- a Ge dangling bond (backed by two Si and one Ge) with added Cl near the interface of SiO2 on relaxed Si0.5Ge0.5(001), 0.9 Å into the Si0.5Ge0.5 from interface 1: r²SCAN (remark: one site in one model; shallow levels aren't counted; a lower structure may be missing) stable charge across the gap of Si0.5Ge0.5 0.00 e